formula  system  functional  remark  result
free-standing Hf₀.₅Zr₀.₅O₂ slab (parent phase: polar orthorhombic Pca21, orientation: (001), cation layers: 6)  polar axis c, Hf and Zr in alternate planes, 1×2 cell, with 2 × (OH⁻ added on the positive face and H⁺ added on the negative face), doped with 1 Ta for Hf and 1 N for O per 53 Å² cell, dopants in the outermost cation layer at the polarization's negative face  r²SCAN+rVV10  not checked against measurements  average effective coordination number (ECN) of tantalum atoms 5.3; average bond length d_avg at the Ta site 1.976 Å; average Bader effective charge of Ta 2.89 e; mean number of cations bound to NH2 2; mean bond length of NH2 2.39 Å; mean Bader charge of NH2 -0.65 e
m-ZrO₂ (-111) slab in vacuum (P21/c, 6 cation layers)  clean, co-doped with 1 Ta_Zr + 1 N_O per 44 Å² cell in the outermost cation layer  r²SCAN+rVV10  not checked against measurements  average effective coordination number (ECN) of tantalum atoms 5.6; average bond length d_avg at the Ta site 2.017 Å; average Bader effective charge of Ta 2.80 e; mean number of cations bound to N 4; average bond length d_avg at the N site 2.150 Å; average Bader effective charge of N -1.60 e